DFT results

Crystal; Symmetry; Functional; Formation enthalpy [eV atom⁻¹]
NaAgSc2O4; P-3m1; r²SCAN; -2.8
UScSi; P4/nmm; r²SCAN; -0.5
CsBaPt2; Pmmn; GGA-PBE; -0.5
Rb3BS3; P2_1/c; r2SCAN+rVV10; -1.2
ordered BaGe0.5Si0.5; Pmmn; GGA-PBE; -0.5
RbSbO2; C2/c; r2SCAN+rVV10; -1.7
Na2ZrF6; C2/c; r²SCAN; -3.6
KRu2P2; I4/mmm; GGA-PBE; -0.6
HfMoTc2; Fm-3m; r2SCAN+rVV10; -0.3
Rb4TiO4; P-421c; r²SCAN; -2.2
LiLaTe2; R-3m; r2SCAN+rVV10; -1.6
RbZrRh5As2; P4/mmm; GGA-PBE; -0.6
Cr2TcRu3Ge2; Pmmm; GGA-PBEsol; -0.2
La3C2N2; C2/m; r2SCAN+rVV10; -1.0
SrSc2Se4; Pnma; r2SCAN+rVV10; -2.1
Li4Si2S3; P-3m1; r²SCAN; -1.1
Tm2Pd2Pb; P4/mbm; r²SCAN; -0.9
α-PbSnF4; P4/nmm; r2SCAN+rVV10; -2.5
Cs2Pt2Sn; Immm; GGA-PBE; -0.2
Gd2PtAl6Ge4; R-3m; r²SCAN; -0.6
TlPbLaF6; P-6; r²SCAN; -3.3
ZnInAlSe4; R3m; r2SCAN+rVV10; -0.8
Hf9Pb4C6; R-3m; r2SCAN+rVV10; -0.8
NbAs2; C2/m; r²SCAN; -0.6